compound, space group, system, theory, remark, result
monoclinic Mg₃CdF₈, No. 10, "neutral missing fluorine atom (v_{F}) (site 4 of 4), 24-atom cell", PBEsol, doubtful, total spin magnetic moment of the cell 0.122 μ_B; highest spin moment of any atom 0.022 μ_B
orthorhombic Zr₂NbCN₂, No. 44, "(010) slab, 9.1 Å film", SevenNet-l3i5 (machine-learned potential), -, E_surf 1.38 J/m²